r2SCAN+rVV10 predicts that Ni4YPSe4 (C2/m) has a magnetic moment per atom of 0.0 μB/atom. r2SCAN+rVV10 gives La2SiN2S2 (Pmmn) a magnetic moment per atom of 0.0 μB/atom. DFT-r2SCAN gives Li2CaC4 (Pnma) a magnetic moment per atom of 0.0 μB/atom. DFT-r2SCAN predicts that Al4O5 (aluminum oxide) (C2/c) has a magnetic moment per atom of 0.0 μB/atom. DFT-r2SCAN gives BaTe3 (barium telluride) (P-421m) a magnetic moment per atom of 0.0 μB/atom. DFT-r2SCAN predicts that Ca2Cu2S3 (P63/mmc) has a magnetic moment per atom of 0.0 μB/atom. DFT-r2SCAN gives Ba3B12O2 (I4/mmm) a magnetic moment per atom of 0.0 μB/atom. DFT-r2SCAN predicts that BaLaNbO5 (barium lanthanum niobium oxide) (P21/c) has a magnetic moment per atom of 0.0 μB/atom. r2SCAN+U predicts that CuMgNi2O4 (copper magnesium nickel oxide) (C2/m) has a magnetic moment per atom of 0.0 μB/atom. DFT-r2SCAN predicts that LiMgH3 (Pmma) has a magnetic moment per atom of 0.0 μB/atom. DFT-r2SCAN gives ZnSiP2 (P-4m2) a magnetic moment per atom of 0.0 μB/atom. DFT-r2SCAN gives Sr3NiZn2Sb4 (strontium nickel zinc antimonide) (P21/m) a magnetic moment per atom of 0.0 μB/atom. r2SCAN+U predicts that CoI2O9 (P-3c1) has a magnetic moment per atom of 0.0 μB/atom. r2SCAN+rVV10 predicts that Y2FeS5 (yttrium iron sulfide) (P21) has a magnetic moment per atom of 0.0 μB/atom. DFT-r2SCAN predicts that NbMoO2 (niobium molybdenum oxide) (R-3m) has a magnetic moment per atom of 0.0 μB/atom. DFT-r2SCAN gives Ni3C2 (P-3m1) a magnetic moment per atom of 0.0 μB/atom. r2SCAN+U predicts that Fe3WO6 (iron tungsten oxide) (Ia-3) has a magnetic moment per atom of 0.0 μB/atom. r2SCAN+rVV10 predicts that Cu2AsF (P63/mmc) has a magnetic moment per atom of 0.0 μB/atom. DFT-r2SCAN predicts that Ir3O5 (iridium oxide) (P21/c) has a magnetic moment per atom of 0.0 μB/atom. DFT-r2SCAN gives Ti6IrCu (Pmna) (remark: the magnetic order is undecided) a magnetic moment per atom of 0.1 μB/atom. r2SCAN+rVV10 gives intermetallic Ti2Ni3Bi3 (Fddd) a magnetic moment per atom of 0.0 μB/atom. DFT-r2SCAN gives NiNb2N3 (P63/mcm) (remark: the magnetic order is undecided) a magnetic moment per atom of 0.3 μB/atom. DFT-r2SCAN predicts that Ti2RuO (titanium ruthenium oxide) (Pmm2) (remark: the magnetic order is undecided) has a magnetic moment per atom of 0.0 μB/atom. r2SCAN+rVV10 predicts that NiCoTe3 (nickel cobalt telluride) (Imma) has a magnetic moment per atom of 0.0 μB/atom.